crystal  case  functional  remark  activation energy from the adsorbed state [eV]
amorphous Si3N4 with 4.3 F and 4.3 NH per nm²  reaction HfCp(NMe2)3 → Hf(C5H5)(NMe2)2* + NMe2* (opening one of the surface's Si-N bonds; HfCp(NMe2)3 = (cyclopentadienyl)tris(dimethylamido)hafnium), 1.16 nm² cell  ωB97M-V//r2SCAN+rVV10  r2SCAN+rVV10 missed its lab check on barriers; a higher saddle may lie on the way; crowded by its periodic images; its edge-sharing tetrahedra may be unusually reactive; one patch of a glass that a learned potential made; the adsorbed molecule has a nearly broken bond; the saddle covers only part of the step; the slab has a lower form  0.38